CdCe2Cs2S6 (#12); r2SCAN+rVV10; barycentre of the filled part of the Cd 4d band referenced to the valence band edge Ev -7.16 eV; per-atom electron population of the occupied S(3p) states 4.8; barycentre of the filled part of the S 3p band referenced to the valence band edge Ev -1.17 eV
C5H3Br2N (#62); r2SCAN+rVV10 shifted to the HSE06 gap; index of refraction along a at a wavelength of 589 nm 1.97; refractive index along the b axis at 589 nm 1.60; index of refraction along c at a wavelength of 589 nm 2.11
GaRu4Nb3 (#166); DFT (r2SCAN); per-atom electron population of the occupied Nb(4d) states 4.0; occupied Nb 4d band center relative to the Fermi level -3.64 eV; per-atom electron population of the occupied Ru(4d) states 7.3; occupied Ru 4d band center relative to the Fermi level -3.46 eV; per-atom electron population of the occupied Ga(4s) states 1.1; occupied Ga 4s band center relative to the Fermi level -7.95 eV
Ni5GeP2 (Immm); DFT (r2SCAN); unscreened plasma energy of the conduction electrons 4.70 eV; smallest principal Drude plasma energy ħω_p 4.31 eV; lowest plasmon excitation energy 20.36 eV; −Re(ε)/Im(ε) at a wavelength of 633 nm 0.23; solar energy absorption of an opaque layer 38 %; T_vis of a 10 nm film 30 %
Sc2Tl3SbS6 (#12); DFT (r2SCAN); V/N 24.2 Å3/atom
Ti5Te (#189); DFT (r2SCAN); V/N 17.6 Å3/atom
MoNb2Ti (#123); DFT (r2SCAN); minimum niobium–molybdenum bond distance d_min 2.76 angstrom; minimum titanium–niobium bond distance d_min 2.86 angstrom
U3GaCs3S8 (#166); r2SCAN+rVV10; modulus of the U atomic spin moment with SO coupling 1.80 Bohr magnetons; total spin moment (SOC included) 5.66 μB per formula unit
Ca2AuSn (P4/mmm); DFT (r2SCAN); compression modulus 49 GPa
Rb2HgTe (Fm-3m); r2SCAN+rVV10 shifted to the HSE06 gap; α at 589 nm (direct transitions only) 0.00 per μm; ideal solar cell efficiency for a 0.5 μm thick absorber with direct absorption only 8.3 %
AuScSe2 (R-3m); r2SCAN+rVV10; per-atom electron population of the occupied Au(5d) states 9.6; barycentre of the filled part of the Au 5d band referenced to the valence band edge Ev -2.98 eV; per-atom electron population of the occupied Sc(3d) states 1.6; per-atom electron population of the occupied Se(4p) states 4.7; barycentre of the filled part of the Se 4p band referenced to the valence band edge Ev -2.97 eV
LiSr2C3H (P4/mbm); DFT (r2SCAN); shortest C–C distance 1.33 angstrom; minimum lithium–hydrogen bond distance d_min 1.98 angstrom; minimum strontium–hydrogen bond distance d_min 2.63 angstrom